r²SCAN run on Cu2MgSiTe3S (Cm), (11-2) surface finished: surface formation energy = 0.4 J/m2
r2SCANh run on Ba₁₅SrTe₈O₄₀ (P1, triclinic) finished: formation energy from the elements = -2.3 eV per atom
r²SCAN run on Mg2GaPN4 (Pmn21) finished: formation energy from the elements = -1.0 eV per atom
r²SCAN run on Zr₃Pd₄ (R3̄, rhombohedral), (415̄0) slab finished: surface formation energy = 1.7 J/m2
r²SCAN run on KLu₂CuS₄ (Cmcm, orthorhombic) finished: bulk modulus B0 = 61 GPa
r²SCAN run on USbSe₄ (C2/m, monoclinic) finished: magnetic moment per atom = 0.0 μB/atom
r²SCAN run on D019 Co₃Pt (P6₃/mmc, hexagonal) finished: shear modulus G = 97 GPa, elastic modulus (E) = 255 GPa
r2SCAN+rVV10 run on Zn₂InPN₄ (Pmn2₁, orthorhombic) finished: theoretical density = 6.05 g/cc, energy above the convex hull of competing phases = -25 meV/atom, E_coh = 4.11 eV per atom